{"compound": "MnAg2KBr6", "space_group": "P1", "method": "HSE06", "computed energy band gap [eV]": 0.39}
{"compound": "Pu2NiRb3O9", "space_group": "P-3m1", "method": "r2SCAN+U", "computed energy band gap [eV]": 0.08}
{"compound": "Cs2AgNbO4", "space_group": "I-4", "method": "HSE06", "computed energy band gap [eV]": 4.00}
{"compound": "FeIn2Se4", "space_group": "I-42m", "method": "HSE06", "computed energy band gap [eV]": 1.79}